Simulation summary

When Cs7SbTe2 (P2_1/m, No. 11) is calculated with r2SCAN with spin-orbit coupling, the Rashba contribution to the spin texture at the conduction band edge (r2SCAN) is 0.00 % and the valley splitting at the valence band maximum (r2SCAN) is 0.000 meV.
We ran r2SCAN with spin-orbit coupling on BaHf4Lu2S12 (C2/m, No. 12) and found that its Rashba contribution to the spin texture at the conduction band edge (r2SCAN) is 0.00 % and its valley splitting at the valence band maximum (r2SCAN) is 0.000 meV.